FeSeO3F (space group P21/c) / r2SCAN+rVV10 (remark: not the ground state) / maximum local spin moment 4.061 μ_B
Nb₄Mo₃Cr (110) surface (space group #123), 6.7 Å thick film / SOGGA / maximum local spin moment 1.511 μ_B
CmCl₃ (10-10) surface (space group #176), 6.4 Å thick film / DFT-r2SCAN / maximum local spin moment 6.749 μ_B
BaMnPtO₆ (11-20) surface (space group #149), 5.1 Å thick film / DFT-HSE06 (remark: doubtful: the cells may be in different spin or electronic states, so their differences needn't come from the stated change) / maximum local spin moment 1.782 μ_B
Nb₃VS₈ (space group #44) / r2SCAN+D3(BJ) / maximum local spin moment 1.256 μ_B
elemental iron (Fe) (space group #225), (111) surface, 7.9 Å thick film / DFT (LDA) (remark: doubtful) / maximum local spin moment 0.000 μ_B
VSe₅, nanosheet / DFT-HSE06 / maximum local spin moment 1.411 μ_B
Ca4FeO5 (space group I4/m) / r2SCAN+rVV10 / maximum local spin moment 3.616 μ_B
Ag₂Cr₂TiSe₆ (10-10) surface (space group #162), 10.8 Å thick film / DFT-HSE06 / maximum local spin moment 3.093 μ_B
Na₄FeO₃ (space group #9), V_Na (q = 0) defect (site 1 of 4), cell size N_atoms = 32 / DFT-HSE06 / maximum local spin moment 3.404 μ_B
La₂HfO₅ (space group #15), Hfᵢ (q = 0) defect, cell size N_atoms = 48 / DFT-HSE06 (remark: doubtful: two programs disagree under PBEsol) / maximum local spin moment 0.425 μ_B
BaTaRhO₆ (11-20) surface (space group #149), 7.9 Å thick film / HISS / maximum local spin moment 0.417 μ_B